| formula | symmetry | case | experimental value | method | remark | result |
|---|---|---|---|---|---|---|
| Pb₅Bi₂Te₈ | P-3m1, No. 164 | - | - | r2SCAN+rVV10 | - | bulk modulus 38 GPa |
| K₂ZnO₂ | Ibam, No. 72 | - | - | HSE06 | - | computed least direct gap 3.71 eV |
| MgS | F-43m | - | MgS (rock salt, Fm-3m): static permittivity = 11 | r2SCAN | - | static permittivity 6.2 |
| Zn₄TeSe₃ | R3m, No. 160 | temperature: 300 | - | HSE06 | - | lattice thermal conductivity in its best direction at 300 K by the Boltzmann equation in HSE06 11.97 W/(m K); mean lattice thermal conductivity with one isotope of each element at 300 K by the Boltzmann equation in HSE06 11.62 W/(m K); share of the heat-carrying phonons' scattering that is by four-phonon collisions at 300 K by the Boltzmann equation in HSE06 15.0 %; free path beyond which half of the heat is carried at 300 K by the Boltzmann equation in HSE06 105.8 nm; lattice thermal conductivity along a at 300 K by the Boltzmann equation in HSE06 11.97 W/(m K); lattice thermal conductivity along b at 300 K by the Boltzmann equation in HSE06 11.97 W/(m K) |
| V₂O₃ | C2/c, No. 15 | - | - | derived from displacements and Berry phases for the dielectric response (r2SCAN+U) | - | mean frequency of the polar vibrations 415 cm⁻¹ |
| FeV₂O₆ | C2/c, No. 15 | - | FeV2O6 (phase not stated): formation enthalpy = -1899 kJ/mol (298 K) | r2SCAN+U | - | energy of formation -2.19 eV per atom |
| BaAg₂GeS₄ | I-42m, No. 121 | - | - | r2SCAN+rVV10 | - | energy of formation -0.93 eV per atom |
| (001) HoAlGe surface | Cmcm, No. 63 | - | - | r2SCAN+rVV10 | - | surface energy 1.39 J/m² |
| olivine-type Mn2SiS4 | Pnma | - | - | HSEsol | - | largest atomic moment 4.40 μB; magnetisation 0.00 T; lead of parallel spins over the best other order -48 meV per magnetic atom |
| MnFe₃Al₄ | P4/mmm, No. 123 | - | - | PBEsol | - | bulk modulus 177 GPa |
| ZnBe₂Te₃ | Cc, No. 9 | - | - | r2SCANh | - | electronic permittivity 6.96; lowest optical vibration at Γ 60 cm⁻¹; highest vibration at Γ, with the longitudinal shift 481 cm⁻¹ |
| Ag2CuSbSe4 | I-4 | - | - | r2SCAN+rVV10 | - | volume 25.4 Å³ per atom |
| Sc₃MgIr₂ | P4/mmm, No. 123 | - | - | the Boltzmann equation for a metal (on r2SCAN's electron-phonon coupling, with PBEsol's spin-orbit correction) | - | mean free path of electrons at 300 K in r2SCAN, with any correction for spin-orbit coupling 11.6 nm; phonon-limited resistivity at 300 K 18.75 μΩ cm; Drude lifetime of the electrons at 300 K in r2SCAN, with any correction for spin-orbit coupling 17.2 fs; ratio of the highest to the lowest resistivity by direction in r2SCAN, with any correction for spin-orbit coupling 1.20; phonon-limited resistivity at 300 K along the best direction in r2SCAN, with any correction for spin-orbit coupling 16.65 μΩ cm |
| α-PbO2-type GeO₂ | - | - | - | r2SCAN, under hydrostatic pressure | - | bulk modulus under hydrostatic pressure 262 GPa |
| Ni₂Pa₃B₂N₃ | I4/mmm, No. 139 | - | - | r2SCAN, for the best-conducting or the mean polarisation | above a zero of ε1 at 0.81 eV that is too damped to count | energy of the lowest plasmon for the best-conducting or the mean polarisation 17.86 eV |
| TiV₃ | P4/nmm, No. 129 | gap: HSE06, wavelength: 248, period: 100, width: 30, height: 150 | - | Meep, on PBEsol | - | wire-grid extinction ratio at 248 nm 25.4 dB; wire-grid transmittance at 248 nm 65 % |
| Sr₅Bi₃O | Pnma, No. 62 | - | - | r2SCAN+rVV10 | - | density 5.84 g/cm³; energy above competing phases 55 meV/atom; cohesive energy 3.77 eV/atom; states at Fermi level 0.68 per eV per atom |
| BeGeAs₂ | I-42d, No. 122 | - | - | r2SCAN+rVV10 | - | lattice thermal conductivity in its best direction at 300 K by the Boltzmann equation in r2SCAN 47.68 W/(m K) |
| β-HfMo₂O₈ | - | - | - | r2SCAN | - | density 5.83 g/cm³; energy above competing phases -6 meV/atom; cohesive energy 6.22 eV/atom |
| Sc₂TaCo₃ | P-3m1, No. 164 | - | - | r2SCAN+rVV10 | - | shear modulus 83 GPa; Young's modulus 210 GPa |
| Hg₂TeO₄ | C2/c, No. 15 | - | - | HSE06 | - | computed least direct gap 2.74 eV |
| Ag₂GeTe₃ | Cc, No. 9 | - | - | r2SCAN | - | energy of formation -0.09 eV per atom |
| Ba3Hf2O7 | I4/mmm | - | - | r2SCAN0 | - | computed band gap 6.23 eV |
| LuMn₂O₅ | Pbam, No. 55 | - | density = 7.05 g/cm³ (X-ray) | r2SCAN | - | density 7.17 g/cm³; energy above competing phases -40 meV/atom; cohesive energy 5.83 eV/atom |